First-principles data

DFT (PBEsol) gives a neutral nitrogen-site vacancy (site 2 of 4) in W2N3 in Cm (supercell size: 30 atoms) a N(E) within ~0.4 eV of E_F of 0.197 states/eV per atom.

DFT (r2SCAN) predicts that a neutral Sc-on-V antisite in ScV4Al8 in I4/mmm (26-atom cell) (remark: doubtful: the cells may be in different spin or electronic states, so their differences needn't come from the stated change) has a N(E) within ~0.4 eV of E_F of 0.523 states/eV per atom.